First-principles data

Within r2SCAN shifted to the HSE06 gap, Ca3GaN3 in P63/m is found to have a long-wavelength index of refraction of 2.37, an electronic dielectric constant of 5.61, an index of refraction n for 589 nm light of 2.63, a Δn (long-wavelength limit) of 0.325, a birefringence value (Δn) at λ = 589 nm of 0.508 and a lowest photon energy with direct absorption coefficient α_dir ≥ 1 μm⁻¹ of 2.28 eV. KMn(CN)3 in #14 was studied in hybrid DFT (HSE06), where its theoretical E_g^dir equals 2.14 eV. CsUI6 in R-3 was studied in r2SCAN+U, where its formation energy per atom equals -1.15 eV/atom. Within DFT (r2SCAN), AuIn2 in #11 (remark: elastically unstable) is found to have an elastic stiffness C46 of 1.3 GPa. YGa3 in R-3m was studied in DFT (r2SCAN), where its plasma energy ħω_p equals 4.12 eV, its root-mean-square Fermi velocity equals 6.48 ×10⁵ m/s, its electrical resistivity times electron MFP equals 20.2 ×10⁻¹⁶ Ω m², its minimum plasma energy ħω_p equals 3.55 eV, its largest principal plasma frequency equals 5.08 eV and its product of bulk resistivity and mean free path (ρ_0λ) along the optimal axis equals 14.2 ×10⁻¹⁶ Ω m². Within r2SCAN+rVV10 shifted to the HSE06 gap, RbK2OI in #123 is found to have a long-wavelength index of refraction of 1.73, an electronic dielectric constant of 3.01, an index of refraction n for 589 nm light of 1.83, a Δn (long-wavelength limit) of 0.019, a birefringence value (Δn) at λ = 589 nm of 0.058 and a lowest photon energy with direct absorption coefficient α_dir ≥ 1 μm⁻¹ of 2.23 eV. Within DFT (r2SCAN), Tb2Cu(SO4)2(OH)4 in #14 is found to have a M_tot (excl. 4f) of 0.00 μB per formula unit. InTeS in Cmcm was studied in r2SCAN+rVV10, where its volume-normalized absorption cross section of a small nanosphere in water (400–700 nm) equals 9.8 μm²/μm³ and its volume-normalized absorption cross section of a small nanosphere in water (700–1350 nm) equals 7.3 μm²/μm³. LaBi3O4Br4 in #38 was studied in r2SCAN shifted to the HSE06 gap+SOC, where its lowest photon energy with direct absorption coefficient α_dir ≥ 1 μm⁻¹ equals 3.04 eV, its theoretical excess of the optical onset over the energy gap equals 0.32 eV, its lowest photon energy with direct absorption coefficient α_dir ≥ 10 μm⁻¹ equals 3.63 eV, its absorption coefficient at 589 nm from direct transitions equals 0.00 per μm and its maximum theoretical PV efficiency for a 0.5-micrometer-thick absorber (direct absorption only) equals 4.4 %. ZnIn2Te2S2 in #5 was studied in r2SCAN+rVV10, where its V_zz(S) equals -9.62 ×10²¹ V/m², its (V_xx − V_yy)/V_zz at the S site equals 0.27, its magnitude of e²qQ/h at the S site equals 16.1 MHz and its highest pure quadrupole resonance frequency of sulfur equals 8.17 MHz. Zr4C3 in #12 was studied in DFT (r2SCAN), where its Zr 4d orbital occupancy per atom equals 2.8, its C 2p orbital occupancy per atom equals 3.3 and its barycentre of the filled part of the C 2p band referenced to the Fermi energy equals -2.93 eV. Within r2SCAN+rVV10, Ba5SiO4Br6 in #15 is found to have a Br 4p orbital occupancy per atom of 5.8 and a centroid of the occupied Br 4p PDOS (E_VBM = 0) of -1.35 eV.